Calculated properties

tetragonal Ir₂PdGa₃ (space group P4/mmm) by vdW-DF-cx => electronic DOS in a window of about ±0.4 eV centered on the Fermi energy 0.262 states/eV per atom
trigonal Hg₆SSe₄Te (space group P3m1) by r2SCAN+rVV10 => volume per atom 29 Å3/atom
Li2GeSe3 (space group Imm2), +2% biaxial strain in the (001) plane, other dimensions held by HSE06 => calculated bandgap 1.5 eV
tetragonal Pd₄Zn₂InSn (space group P4/mmm) by PBEsol (remark: without LO-TO splitting) => ω_max(Γ) 191 cm⁻¹
VNiC (space group P-62m) by LDA (VWN) => electronic DOS in a window of about ±0.2 eV centered on the Fermi energy 0.893 states/eV per atom, largest single-site spin moment (m_max) 0.000 μB
tetragonal BaSrTa₂N₂O₄ (space group I4mm) by SevenNet-0 (machine-learned potential) => highest phonon frequency at q = 0 for the cell used in the calculation 901.1 cm⁻¹
orthorhombic V₄C₃ (space group Cmmm) by HSE06 => electronic DOS in a window of about ±0.2 eV centered on the Fermi energy 0.424 states/eV per atom
In3AlP4 (space group Amm2) by r²SCAN (remark: without LO-TO splitting) => ω_max(Γ) 394 cm⁻¹